With PBEsol ΔSCF on r²SCAN+rVV10 geometries, we obtain for a Cl atom (bonded to B) of intact adsorbed BCl3 on pristine monoclinic HfO2(001) (coverage 0.95 per nm²) (remark: its lab check passed, but had no case like this; the surface is metastable, as it has a lower form; at best metastable, as a reacted form is lower; a bond of the surface opens) a core-level Cl 2p3/2 binding energy (from the vacuum level of the adsorbate-free surface, calibrated to one measured line) of 204.95 eV. With r²SCAN ΔSCF on r²SCAN+rVV10 geometries, we obtain for a Cl atom (in Cl2Si; bonded to Si; one of 2 alike) of reacted SiCl4 (split into Cl2Si (on O) and 2 × Cl (on Ga)) on bare β-Ga2O3 (010) surface (coverage 0.73 per nm²) (remark: its lab check passed, but had no case like this; the surface is metastable, as it has a lower form; other products may be lower) a core-level Cl 2p3/2 binding energy (from the vacuum level of the adsorbate-free surface, calibrated to one measured line) of 205.61 eV. Calculations on a Cl atom (bonded to Al; Cl-Al 2.18 Å) of intact adsorbed Al2Cl6 on bare Cu(111) (coverage 1.14 per nm²) with RPBE ΔSCF on r²SCAN+rVV10 geometries (remark: its lab check passed, but had no case like this; partly dissociated, with a bond stretched by over 18%; at best metastable, as a reacted form is lower) yield a core-level Cl 2p3/2 binding energy (from the Fermi level, calibrated to one measured line) of 198.45 eV. With RPBE ΔSCF on r²SCAN+rVV10 geometries, we obtain for a Cl atom (in Cl4W; bonded to W, and to Pd of the surface; one of 3 alike) of the adsorbed product of the step WCl5 → WCl4* + Cl* on bare (111)-oriented palladium surface (coverage 0.95 per nm²) (remark: its lab check passed, but had no case like this; the product may have lower forms) a core-level Cl 2p3/2 binding energy (from the Fermi level, calibrated to one measured line) of 198.24 eV.